First-principles data

amorphous Al2O3 with 7.2 OH per nm², F atom (bonded to C; one of 2 alike) of intact adsorbed CF2, coverage 0.90 per nm² by r²SCAN+rVV10 (remark: one small patch, and a learned potential made the glass; the surface is metastable, as it has a lower form; at best metastable, as a reacted form is lower; a bond of the surface opens) -> F–C bond length 1.39 angstrom, vertical position with respect to the top non-H surface atom prior to adsorption -0.1 angstrom
an adlayer of NO on Al/Co-terminated CoAl(110), 0.91 nm² cell by r²SCAN+rVV10//rev-vdW-DF2 (remark: not checked against measurements; the slab's lower magnetic state isn't used) -> mean energy of adsorption per adsorbed species at 1.1 nm⁻² (more negative = stronger binding, zero = unbound) -2.72 eV, mean energy of adsorption per adsorbed species at 4.4 nm⁻² (more negative = stronger binding, zero = unbound) -2.81 eV, mean energy of adsorption per adsorbed species at 6.6 nm⁻² (more negative = stronger binding, zero = unbound) -2.57 eV, mean energy of adsorption per adsorbed species at 15.4 nm⁻² (more negative = stronger binding, zero = unbound) -1.73 eV, mean energy of adsorption per adsorbed species at 17.6 nm⁻² (more negative = stronger binding, zero = unbound) -1.46 eV
aluminum (space group Fm-3m, No. 225), Sb solute–vacancy exchange jump into a neighboring Al site, hop length 2.83 Å, hop vector (0, 0.5, 0.5) in units of the lattice vectors a, b, c by LAK + a wind-force scattering model (remark: the same calculation in r2SCAN missed its lab check) -> wind effective charge–resistivity product K for current along the hop direction (negative if the atom is pushed with the electrons) -301 μΩ-cm
the gas-phase reaction MgCl(OSiMe3) → MgCl + OSiMe3 by ωB97M(2)//PBE0-D3(BJ) (remark: not checked against measurements) -> bond strength as the dissociation enthalpy at T = 298 K 468.9 kJ mol⁻¹
otherwise H-terminated diamond (111) surface, reaction C2H2(g) → C2H2* (addition to dangling bonds; one C atom bonds to the bare site) at a bare C atom, neighbouring C site occupied by H, cell area 0.88 nm² by RPBE//r²SCAN+rVV10 (remark: r2SCAN+rVV10 missed its lab check on barriers) -> transition-state energy relative to the adsorbed state 0.56 eV, TS energy vs. separated reactants 0.59 eV, activation energy of the reverse reaction 0.80 eV, overall energy barrier (largest rise from any state to a later one) 0.59 eV
free-standing brookite TiO2(100) slab with 6 cation layers, Miller indices referred to a 9.2 × 5.4 × 5.1 Å cell, 1 HF adsorbed per 28 Å² surface cell on each side by r²SCAN on r²SCAN+rVV10 geometries (remark: not checked against measurements; these methods wrongly put other TiO2 phases below rutile) -> E_rel (refs. bulk P42/mnm rutile and free HF, 0 K) 26.8 meV per cation, relative energy of the corresponding bulk phase (bulk rutile, P42/mnm, taken as zero) -28.7 meV per cation
aqueous-phase reaction [Si(OH)(BH3)(SiH3)2]⁻ + H2O2 → [Si(OH)(BH3)(SiH3)(OSiH3)]⁻ + H2O, undissociated species, c = 1 mol/L, pure H2O as implicit solvent only by ωB97M-V/C-PCM//B3LYP-D4 (remark: checked against only a few measurements) -> reaction Gibbs energy Δ_rG at 25 °C -523.8 kJ mol⁻¹
reaction cyclo[C(CH2CH3)(Si)CHCHCHCH]* → (EtCp)* + Si* on Ru/Si-terminated CsCl-type RuSi(110) by RPBE//rev-vdW-DF2 (remark: not checked against measurements) -> ΔE_r (each adsorbed species calculated separately) 0.29 eV
perovskite SrTiO3 with 1 La for Sr and 1 Al for Ti in 4 formula units, lowest arrangement found, stress-free, space group P1, pseudocubic axes a ≤ b ≤ c by PBEsol (remark: the same calculation in PBEsol on the r2SCAN+rVV10 structure missed its lab check) -> aa component of the electronic dielectric tensor 5.63, high-frequency dielectric constant along b 5.74, ε_∞ along c 5.71
amorphous SiO2 surface with an OH density of 4.1 nm⁻², reaction [C2F3O2]* + MoO2Cl2 → Cl* + [C2F3O2]MoO2Cl at a full inhibitor layer of CF3COOH (bound by CF3COOH + OH* → C2O2F3* + H2O; 3.4 per nm²), less one molecule per cell,, slab cell with a surface area of 1.45 nm² by optB88-vdW//r²SCAN+rVV10 (remark: not checked against measurements; an unconfirmed saddle; one patch of a glass that a learned potential made; the slab has a lower form) -> apparent activation energy relative to the separated reactants 0.75 eV, ΔE‡ (from the adsorbed state) 1.54 eV
a-HfO2/a-InGa3Zn2O8 interface with a nearby oxygen vacancy, site with 2 Ga and 1 In neighbors in amorphous InGa3Zn2O8, 6.3 Å away from interface 1 by HSE06 (remark: one site in one model; shallow levels aren't counted; a nearby site is lower; a lower state of another sort isn't counted; a lower structure may be missing) -> most stable defect charge state with the Fermi energy at the amorphous InGa3Zn2O8 valence-band edge 2 e, equilibrium charge state at E_F = E_C in a-InGa3Zn2O8 0.00 e
m-HfO2 (P21/c), coherent with the (001) plane of the polar phase at +3% biaxial strain, in its own most stable orientation by r²SCAN+rVV10 -> monoclinic cell angle 99.6 deg, volume per cation site 34.84 Å^3, average in-plane stress (positive = tensile, negative = compressive) 4.1 GPa
TaN (space group Fm-3m), randomly placed C atoms on N sites, 5.8 per 100 lattice sites, or 12% of the N sites by r²SCAN on PBEsol geometries (remark: the perfect host distorts too) -> Fermi-level DOS per atom 0.31 states/(eV atom)
H abstraction from adsorbed 1,3-CHD by the Rh(111) surface to form cyclo[CH2CHCHCHCHCH]* and H*, chd: 1,3-cyclohexadiene by harmonic transition-state theory on rev-vdW-DF2 (remark: this method missed its lab check on barriers; the saddle is mainly another motion than the bond's breaking) -> 200 °C forward rate constant, log10(k/s⁻¹) 10.2, 300 °C forward rate constant, log10(k/s⁻¹) 10.7, 400 °C forward rate constant, log10(k/s⁻¹) 11.1, log10 of the site-normalized backward rate constant in s⁻¹ at unit coverages, 300 °C 4.3, log10 of the reactive uptake coefficient per gas-surface collision at T = 300 °C 0.0
otherwise H-passivated 4H-SiC(11-20), reaction SiF4(g) → SiF3* + F* (dissociative adsorption; SiF3 goes to the C atom and F to the Si atom) at two bonded surface atoms (bare Si and bare C), lateral cell area of 1.07 nm² by RPBE//r²SCAN+rVV10 (remark: r2SCAN+rVV10 missed its lab check on barriers) -> transition-state energy relative to the adsorbed state 0.42 eV, TS energy vs. separated reactants 0.57 eV, activation energy of the reverse reaction 2.13 eV, overall energy barrier (largest rise from any state to a later one) 0.57 eV
nitrogen incorporated interstitially at the coincidence phase boundary between (110)-oriented NiAl and (0001)-oriented ruthenium, areal solute density 1/0.93 nm⁻², commensurate 8:15 surface cells, θ = 30°, ε(Ru) = -0.2%, -2.2% by r²SCAN (remark: this method missed its lab check; an idealized interface, with no sites tried inside the Ru; the conductor would break within itself first) -> ΔW_sep per solute atom (Rice-Wang), solute on the Ru fracture surface, negative for embrittlement -1.48 eV, change in the Griffith work of interfacial separation due to the solute (solute on the Ru fracture surface) -0.26 J m-2